Computed values

- a free-standing (110) film of 8 cation layers cut from polar orthorhombic (Pca21) ZrO2, polar axis c, with 1 × (O replaced by NH) on each face per 37 Å² cell: r2SCAN on r2SCAN+rVV10 geometries (remark: not checked against measurements; sensitive to the arrangement of H) absolute vacuum-level difference between the two surfaces 0.01 eV
- m-HfO2 (001) slab in vacuum (P21/c, 6 cation layers), 4 H2O adsorbed on each surface per 26 Å² cell: r2SCAN on r2SCAN+rVV10 geometries (remark: not checked against measurements; some molecules are loosely bound and turn easily; sensitive to the arrangement of H) absolute vacuum-level difference between the two surfaces 0.01 eV
- 6-cation-layer brookite TiO2(100) slab in vacuum, indexed with a = 9.2 Å, b = 5.4 Å, c = 5.1 Å, coverage of 1 H2O per 28 Å² on each surface: HSE06 on r2SCAN+rVV10 geometries (remark: not checked against measurements; sensitive to the arrangement of H) absolute vacuum-level difference between the two surfaces 0.00 eV, change in ionization potential relative to the bare film (from the bulk VBM, averaged over both surfaces) -0.59 eV
- m-Hf0.5Zr0.5O2 (100) slab in vacuum (P21/c, 6 cation layers), alternating Hf/Zr layers, coverage of 1 H2O per 27 Å² surface cell on each side: r2SCAN on r2SCAN+rVV10 geometries (remark: not checked against measurements; sensitive to the arrangement of H) absolute vacuum-level difference between the two surfaces 0.01 eV